Task: estimate the r²SCAN result for Ti8C4ON3 in R-3m.
Answer: wavelength (dip in reflectance) 550 nm and reflectance (dip in reflectance) 29 %

Task: estimate the r²SCAN result for Sr2MgAu4Ge3 in P-4m2.
Answer: wavelength (dip in reflectance) 430 nm and reflectance (dip in reflectance) 46 %

Task: estimate the r²SCAN result for SrPd4In6 in I-42m.
Answer: wavelength (dip in reflectance) 700 nm and reflectance (dip in reflectance) 55 %

Task: estimate the r²SCAN result for ZrNi4Zn in F-43m.
Answer: wavelength (dip in reflectance) 510 nm and reflectance (dip in reflectance) 46 %

Q: What does r²SCAN give for HfNbSi in P4/nmm?
A: The wavelength (dip in reflectance) is 550 nm and the reflectance (dip in reflectance) is 49 %.

Q: What does r²SCAN give for YCuSn2 in P4/nmm?
A: The wavelength (dip in reflectance) is 520 nm and the reflectance (dip in reflectance) is 42 %.

Q: What does r²SCAN give for Y6C3TeS2 in C2/m?
A: The wavelength (dip in reflectance) is 400 nm and the reflectance (dip in reflectance) is 23 %.

Q: What does r²SCAN give for MoPdPt in Pmmm?
A: The wavelength (dip in reflectance) is 630 nm and the reflectance (dip in reflectance) is 59 %.

Task: estimate the r²SCAN result for Na3PdH4 in Pmn21.
Answer: wavelength (dip in reflectance) 440 nm and reflectance (dip in reflectance) 9 %

Q: What does r²SCAN give for La3PtAg2 in Cmmm?
A: The wavelength (dip in reflectance) is 600 nm and the reflectance (dip in reflectance) is 48 %.

Task: estimate the r²SCAN result for Ca3Ag2Sn in P4/mmm.
Answer: wavelength (dip in reflectance) 460 nm and reflectance (dip in reflectance) 43 %

Task: estimate the r²SCAN+rVV10 result for BaPtAgBi2 in P4/nmm.
Answer: wavelength (dip in reflectance) 650 nm and reflectance (dip in reflectance) 39 %